Computed values

Compound  Symmetry  Method  Remark  Energy of mixing from Se2Te and Se2O in the C2 structure [meV/atom]
Se4TeO  No. 5  r2SCAN+rVV10  doubtful: the cell and its end members may not have kept one structure  38.77